one-shot HSE06 on r2SCAN+rVV10 orbitals and geometries run on unsupported 8-cation-layer (111) slab cleaved from ferroelectric o-ZrO2 (Pca21), c as the polar axis, lateral cell dimensions optimized, areas of the unrelaxed slab, no adsorbates (remark: not checked against measurements; the k-mesh can miss a band edge) finished: ionisation energy EI on the P+ side = 5.26 eV, ionisation potential at the negatively polarised face = 7.96 eV, EA (positive polar face) = 2.37 eV, EA of the negatively polarized surface = 5.07 eV, calculated Eg (counting any surface states) = 2.89 eV
r2SCAN+rVV10 run on M-phase (P21/c) Hf0.5Zr0.5O2 (001) film with 3 layers of metal ions and vacuum on both sides, alternately stacked hafnium and zirconium planes, uncoated (remark: not checked against measurements; it may have no barrier to the lower form; only metastable; the k-mesh can miss a band edge) finished: ionisation energy I measured to the upper of the slab's two vacuum levels = 7.38 eV, lower of the two faces' vacuum levels minus the valence band edge energy = 7.09 eV, depth of the conduction band minimum below the higher of the two surface vacuum levels = 3.37 eV, depth of the conduction band minimum below the lower of the two surface vacuum levels = 3.09 eV, calculated Eg (counting any surface states) = 4.00 eV
r2SCAN+rVV10 run on M-phase (P21/c) HfO2 (-111) film with 5 layers of metal ions and vacuum on both sides, clean slab (remark: not checked against measurements; the k-mesh can miss a band edge) finished: ionisation potential averaged over the two faces = 6.84 eV, depth of the conduction band minimum below the vacuum level, averaged over both faces = 2.62 eV, calculated Eg (counting any surface states) = 4.22 eV